HCOO adsorbed on Mo(110) precovered with 3.6 PF3 per nm², 1.12 nm² cell; rev-vdW-DF2; nearest-neighbour O_ads–Mo_surf distance 2.14 Å; nearest-neighbour C_ads–Mo_surf distance 2.28 Å; max. O-C bond length (adsorbate) 1.37 Å; carbon–hydrogen bond length in the adsorbate 1.10 Å